formula & space group & theory & result \\
\hline
Co2Pd6Cu & P-6m2 & r²SCAN & average Bader charge of Co 0.42 e; average Bader charge of Pd -0.18 e; average Bader charge of Cu 0.23 e \\
IrSb$_2$Sc$_6$ & P-62m & r²SCAN & average Bader charge of Sc 1.37 e; average Bader charge of Ir -3.78 e; average Bader charge of Sb -2.22 e \\
As$_4$Ca$_3$Pd$_2$Zn$_2$ & P-3m1 & r²SCAN & average Bader charge of Ca 1.46 e; average Bader charge of Pd -0.64 e; average Bader charge of Zn 0.56 e; average Bader charge of As -1.05 e \\
Ca$_2$FInO$_3$ & P4/nmm & r²SCAN & average Bader charge of Ca 1.61 e; average Bader charge of In 1.94 e; average Bader charge of O -1.43 e; average Bader charge of F -0.87 e \\
Pt$_8$Te & I4/mmm & r²SCAN & average Bader charge of Pt -0.11 e; average Bader charge of Te 0.87 e \\
Au$_2$C$_2$La$_5$ & Pbam & r²SCAN & average Bader charge of La 1.28 e; average Bader charge of Au -1.85 e; average Bader charge of C -1.36 e \\
CoPtRh$_6$ & P4/mmm & r²SCAN & average Bader charge of Co 0.50 e; average Bader charge of Rh -0.03 e; average Bader charge of Pt -0.31 e \\
VIr & Cmmm & r²SCAN & average Bader charge of V 1.19 e; average Bader charge of Ir -1.19 e \\